Crystal	Symmetry	Theory	Remark	RPBE energy of CO fragments coadsorbed on neighboring sites [eV]
antiperovskite PbYb$_3$O(100)	-	RPBE	on the YbPb side of (100), C next to Pb and Yb, O to Yb	-1.27
Ga$_2$CuLi$_2$(01-15)	R-3m	RPBE	on (01−15), C next to Cu, Ga and Li, O to Li	-0.61